{"compound": "Ag2GaLaPt", "space_group": "#107", "method": "DFT (PBEsol)", "B0 [GPa]": 101}
{"compound": "Ta5Cr", "space_group": "P4/mmm", "method": "DFT (PBEsol)", "B0 [GPa]": 213}
{"compound": "HfS3Se5Sn3", "space_group": "#156", "method": "SevenNet-0+D3(BJ) (machine-learned potential)", "B0 [GPa]": 33}
{"compound": "AlCuNbNi", "space_group": "#216", "method": "PET-OMAD-S (machine-learned potential)", "B0 [GPa]": 161}
{"compound": "O9Si4Sr", "space_group": "#188", "method": "SevenNet-0 (machine-learned potential)", "B0 [GPa]": 126}
{"compound": "Hg2Se2TeZn", "space_group": "#119", "method": "DFT-LDA", "B0 [GPa]": 57}
{"compound": "S3Se2Sn3Te", "space_group": "#146", "method": "rVV10", "B0 [GPa]": 35}
{"compound": "S3Sr", "space_group": "#7", "method": "PET-MAD-S 1.6 (machine-learned potential)", "B0 [GPa]": 35}
{"compound": "ZnAlCl4", "space_group": "P-1", "method": "rVV10", "B0 [GPa]": 11}
{"compound": "BaIrSnO6", "space_group": "P312", "method": "DFT (PBEsol)", "remark": "not the ground state", "B0 [GPa]": 88}
{"compound": "AlCdLa2", "space_group": "#123", "method": "HSE06 hybrid DFT", "B0 [GPa]": 48}
{"compound": "SrGa3Al4", "space_group": "P4/mmm", "method": "HSE06 hybrid DFT", "B0 [GPa]": 62}
{"compound": "InKO2", "space_group": "#194", "method": "N12", "B0 [GPa]": 96}
{"compound": "Cs2F6MnV", "space_group": "#225", "method": "PBEsol+U", "B0 [GPa]": 68}
{"compound": "AlInO3", "space_group": "#221", "method": "SevenNet-l3i5 (machine-learned potential)", "B0 [GPa]": 192}
{"compound": "ordered Hf0.5Ti0.5NiW", "space_group": "#44", "method": "HSE12s", "B0 [GPa]": 203}